First-principles data

Calculations on fluorite-type CoSi2 (+2% biaxial strain in the (111) plane, other dimensions held) with SCAN+rVV10 yield a density of states within about 0.2 eV of the Fermi level of 0.338 states/eV per atom, a mean Fermi velocity of 7.605 10⁵ m/s, an energy relative to the unstrained cell of 13.83 meV/atom and a mean in-plane stress, positive in tension of 8.274 GPa.

With vdW-DF2, we obtain for TaPt8 [#139] (-1.6% uniaxial strain along [100]) a density of states within about 0.2 eV of the Fermi level of 1.021 states/eV per atom, an energy relative to the unstrained cell of 2.271 meV/atom and a uniaxial stress, positive in tension of -2.593 GPa.

With PBEsol, we obtain for NaPVO4 [#82] a density of states within about 0.2 eV of the Fermi level of 0.708 states/eV per atom, a spin polarisation near the Fermi level of 100 % and a largest spin moment on one atom of 2.205 μB.

With PBEsol, we obtain for ZrV2C2 [#166] (on the lattice of TaV2C2) a density of states within about 0.2 eV of the Fermi level of 0.452 states/eV per atom.

Calculations on PtPd2Cu [#65] with LDA yield a density of states within about 0.2 eV of the Fermi level of 0.937 states/eV per atom and a mean Fermi velocity of 4.015 10⁵ m/s.

With LDA (VWN), we obtain for Y3Au2 [#65] a density of states within about 0.2 eV of the Fermi level of 1.119 states/eV per atom.

With PBEsol, we obtain for Si4Ge3Sn [#8] (-3% biaxial strain in the (001) plane, other dimensions held) a density of states within about 0.2 eV of the Fermi level of 0.063 states/eV per atom, an energy relative to the unstrained cell of 20.33 meV/atom and a mean in-plane stress, positive in tension of -4.908 GPa.

With PBEsol, we obtain for CaLuS2 [P63/mmc] a density of states within about 0.2 eV of the Fermi level of 0.324 states/eV per atom, a shear modulus (Hill average) of 51.44 GPa, a Young's modulus (Hill average) of 127.2 GPa, an elastic constant C11 of 141.3 GPa, an elastic constant C12 of 45.53 GPa and an elastic constant C13 of 50.83 GPa.

With HSE06, we obtain for ScZrCoZn [#99] (+4.5% shear strain between [001] and [100]) a density of states within about 0.2 eV of the Fermi level of 0.449 states/eV per atom, a spin polarisation near the Fermi level of -9.66 %, a largest spin moment on one atom of 1.791 μB, an energy relative to the unstrained cell of 8.939 meV/atom and a shear stress of 3.550 GPa.

Calculations on Sn3Ge5 [P-43m] with LDA yield a density of states within about 0.2 eV of the Fermi level of 0.066 states/eV per atom.

With AM05+SOC, we obtain for Hg4LaCd [#123] a density of states within about 0.2 eV of the Fermi level of 0.603 states/eV per atom.

With PBEsol, we obtain for YZn3Al2 [#191] a density of states within about 0.2 eV of the Fermi level of 0.492 states/eV per atom, a shear modulus (Hill average) of 46.07 GPa, a Young's modulus (Hill average) of 116.5 GPa, an elastic constant C11 of 140.3 GPa, an elastic constant C12 of 49.46 GPa and an elastic constant C13 of 49.27 GPa.